compound; space group; system; theory; result
BaSbAsO₆; P312, #149; (112̄0) surface plane, 10.3 Å thick; HSE06; calculated smallest valence-to-conduction band gap at the same k-point 4.413 eV
FeNb2S6; -; neutral Fe-on-Nb antisite in a sheet, 27-atom cell; PBEsol; "geometric thickness (center to center of the outermost atoms) 3.577 Å; mean outward relaxation of the nearest neighbours around the defect -0.148 Å; largest displacement magnitude among host-lattice atoms 0.397 Å"
ordered CsCl₀.₇₅Br₀.₂₅; I4/mmm, #139; (100) surface plane, 3.5 Å thick; r2SCAN; calculated smallest valence-to-conduction band gap at the same k-point 4.928 eV
Mo₂Nb₂TaSi₁₀; Fmmm, #69; -; r2SCAN; DOS within ~0.4 eV of E_F 0.263 states/eV per atom